Computed values

According to DFT (LDA), the CsCl-type RuSi(110) surface in Pm-3m, no. 221 (8.2 Å thick film) has a surface formation energy of 2.04 J m-2.

According to DFT-PBE, the (100) surface plane of zirconium oxide (ZrO2) in Pca21, no. 29 (5.3 Å thick film) (remark: doubtful: it includes the strain energy of another functional's geometry) has a surface formation energy of 1.00 J m-2. As measured, ZrO2 (amorphous) has a mean surface energy of 0.5 J/m² (surface in air, drop solution calorimetry).

According to MACE-MPA-0 (machine-learned potential), the NiLaBP(100) surface in P4/nmm, no. 129 (6.0 Å thick film) has a surface formation energy of 1.11 J m-2.

At the revPBE level, the (100) surface of LaSn2 in Cmmm (4.5 Å film) (remark: doubtful: it includes the strain energy of another functional's geometry) shows a surface formation energy of 0.74 J m-2.